First-principles data

non-crystalline In-Zn oxide of metal composition In:Zn = 2:1, O atom (bonded to 3 In; 3.44 Å from the defect) at an O vacancy (charge 0; the missing O was bonded to 3 In; nearest metals In at 1.7 Å, In at 2.1 Å, In at 3.4 Å, In at 3.6 Å and In at 3.8 Å); r2SCAN meta-GGA (remark: such values missed their lab check; a learned potential made the glass; it may ionize in a larger cell); C_Q(¹⁷O): 4.41 MHz; quadrupole asymmetry parameter η: 0.63
amorphous SiO2 surface bearing 1.4 free OH groups per square nanometer, etch step (*O)SiF3 + HCl(g) → *OH + SiClF3(g) (HCl breaking the last Si-O back bond; once the site has reacted with 2 HF), at the Si that starts bonded to F at 1.56, F at 1.57, F at 1.58 and O at 1.59 Å, whose 1.59 Å bond breaks, 1.45 nm² cell; HSE06-D3(BJ)//r2SCAN+rVV10 with a ωB97M-V cluster correction (remark: not checked against measurements; one patch of a glass that a learned potential made; one site of one small amorphous model; the surface is metastable, as it has a lower form); adsorption energy E_ads before reaction (negative = exothermic): -0.38 eV; overall reaction energy (isolated reactants to isolated products): 0.63 eV; reaction energy ΔEr (free reactants to adsorbed products, desorption excluded): 0.10 eV; desorption energy of the gas-phase product: 0.53 eV
interstitial-type O defect near the boundary of non-crystalline SiO2 on non-crystalline InGaZnO4, 1.8 Å into the amorphous InGaZnO4 from interface 1, bonded to 1 In + 1 Si + 1 Zn at charge +2, bonded to 1 In + 1 Si + 1 Zn at charge -2; HSE06 hybrid DFT (remark: one site in one model; the defect moves or rebonds away from this site; its depth differs with its charge; this method missed its lab check); Fermi contact coupling of 17O at the atom carrying the most spin, charge state +2: -43.2 MHz
amorphous In-Ga oxide (In:Ga = 2:1), O atom (bonded to 2 In and 1 Ga; 3.21 Å from the defect) at an O vacancy (charge 0; the missing O was bonded to 1 In and 2 Ga; nearest metals Ga at 1.5 Å, In at 2.1 Å, Ga at 2.1 Å, In at 3.0 Å and In at 3.5 Å); LAK on r2SCAN geometries (remark: such values missed their lab check; a learned potential made the glass); C_Q(¹⁷O): 4.83 MHz
HCOOH on an aminated monoclinic HfO2(001) slab with 3.8 bridging NH2 and 3.8 bridging OH per nm², coverage 0.95 per nm², intact; r2SCAN+rVV10 (remark: the surface is metastable, as it has a lower form; at best metastable, as a reacted form is lower in r2SCAN+rVV10); net Bader charge of the adsorbate: -0.03 e; adsorption-induced vacuum level shift: -0.31 eV
amorphous In-Ga-Zn oxide (In:Ga:Zn = 5:1:3), O atom (neighbours Ga at 1.89 Å (which has 4 O), Zn at 1.92 Å (4 O), Zn at 2.04 Å (4 O); 3.27 Å from the defect) at interstitial H (charge -1; as H on metal; nearest metals In at 1.8 Å, In at 1.9 Å, Zn at 2.7 Å, Zn at 3.4 Å and In at 3.4 Å); LAK ΔSCF on r2SCAN geometries (remark: not checked against measurements; a learned potential made the glass; usually not the lowest form at this charge; includes a lasting rearrangement of the glass; without the cell's charged background, about 0.2 eV higher per unit of positive charge); oxygen 1s core-level binding energy minus its mean value in the film without defects: 0.15 eV
ordinary Al–O bond near the interface between the Al2O3 film and the Si(001) surface, 1.8 Å into the amorphous Al2O3 from interface 1, the upper (001) face of Si against Al2O3, total charge 0, reaction: Al-O + H2O → Al-OH + H-O; r2SCAN meta-GGA (remark: one path at one site in one model; an end point may not be fully relaxed; more than one step, with one saddle converged; not checked against measurements); activation energy of the reverse reaction: 0.88 eV
SiH3N(CH3)2 adsorbed on Ru/Si-terminated CsCl-type RuSi(110) precovered with 6.2 CO per nm², 0.97 nm² cell; r2SCAN+rVV10//rev-vdW-DF2 (remark: the same calculation in rev-vdW-DF2 missed its lab check on clean surfaces; the surface itself rearranges; an adsorbed state may be short-lived); adsorption energy (negative values indicate binding): -1.71 eV
monoclinic ZrO2 (space group P21/c), Ge on Zr's site, neutral; r2SCAN meta-GGA; d(Ge–O) for the 4th nearest O atom: 1.95 Å; bond-stretching force constant k between Ge and its 4th closest O atom: 3.1 eV/Å²; d(Ge–O) for the 5th nearest O atom: 1.98 Å; bond-stretching force constant k between Ge and its 5th closest O atom: 2.3 eV/Å²; d(Ge–O) for the 6th nearest O atom: 2.12 Å; bond-stretching force constant k between Ge and its 6th closest O atom: -3.1 eV/Å²
GaN(10-10) with each uppermost Ga singly capped by F and each uppermost N by H, at 6.1 adsorbed HF per nm², removal of one surface atom as NH3(g), 0.99 nm² cell; rev-vdW-DF2//r2SCAN+rVV10 (remark: not checked against measurements; a rebuilt layer, which a real surface needn't reach; an upper bound); energy cost of removal at the easiest site found, with any ligands abstracted from the surface: 1.35 eV
F diffusion along the Σ11 (332)[1-10] symmetric tilt grain boundary in bcc Mo; RPBE (remark: the same calculation in r2SCAN missed its lab check); E_seg relative to the most stable bulk Mo site (negative = bound): -2.09 eV
CH2(ads) on Ru(0001) (1.9 CH3C5H4/nm² preadsorbed), 1.59 nm² cell; rev-vdW-DF2 (remark: this method missed its lab check on clean surfaces); formation energy ΔEf with respect to gaseous CH4 and H2: 0.51 eV
orthorhombic Si2N2O (space group #36), iron on the silicon site, net spin 4 μB at charge 0 and 5 μB at charge -1; DD-r2SCAN + one-dimensional multiphonon theory with HSE06 coupling (remark: from an extrapolated curve; such values missed their lab check badly, and real capture can be far faster); direct non-radiative multiphonon capture cross-section for holes at 300 K, defect initially in charge state -1: 5.2e-15 cm²
cubic ordered Ga0.75Al0.25P (space group #215), antimony on the gallium site, an ordered alloy; r2SCAN with HSE06 band edges; transition level ε(2+/+) measured from the VBM: 1.00 eV; transition level ε(2+/+) measured down from the CBM: 1.28 eV; transition level ε(+/0) measured from the VBM: 1.45 eV; transition level ε(+/0) measured down from the CBM: 0.84 eV
amorphous Ga2O3 (a-Ga2O3), Ga atom (neighbours O at 1.79, 1.83, 1.86 and 1.94 Å; nearest metal Ga at 2.89 Å; 1.94 Å from the defect) at an O vacancy (charge +2; the missing O was bonded to 3 Ga; nearest metals Ga at 1.9 Å, Ga at 2.1 Å, Ga at 2.4 Å, Ga at 3.5 Å and Ga at 3.5 Å); r2SCAN ΔSCF (remark: not checked against measurements; a learned potential made the glass; without the cell's charged background, about 0.2 eV higher per unit of positive charge); gallium 2p core-level binding energy minus its mean value in the film without defects: -0.01 eV
(0001) surface of fluorinated α-Al2O3, 10.2 F atoms/nm², reaction Al(NMe3)* + NMe3(g) → Al(NMe3)2* at a top Al atom (originally bonded to 3 F and 3 O), in a rebuilt form of the surface, 1.37 nm² cell; RPBE//r2SCAN+rVV10 (remark: not checked against measurements; a state may be metastable; the surface has many rebuilt forms, and lower ones may exist); reaction energy for uptake of the ligand: 0.16 eV